HSE06 hybrid DFT run on indium gallium zinc oxide (InGaZnO4) in P2/m, vacancy–vacancy defect pair (V_Ga–V_O), no cation disorder, O site with first shell of 2 Ga + 2 Zn at mean distance 1.99 Å, net spin moment 1 μB in charge state 0 and 0 μB in charge state -1 (remark: the carrier changes its orbital on the way; such barriers missed their lab check, and real ones can be far lower) finished: classical thermal barrier for electron capture from the 1D configuration-coordinate model, starting charge state 0 = 0.09 eV, Marcus barrier for electron capture in charge state 0 = 0.20 eV, nonradiative hole capture barrier in the Marcus approximation, charge state -1 before capture = 0.00 eV
HISS run on 4H-carborundum, Ir on the Si site (Ir_Si), h configuration on the Si sublattice, M(q = 0) = 1 μ_B, M(q = -1) = 2 μ_B (remark: from an extrapolated curve; such barriers missed their lab check, and real ones can be far lower) finished: classical thermal barrier for electron capture from the 1D configuration-coordinate model, starting charge state 0 = 0.45 eV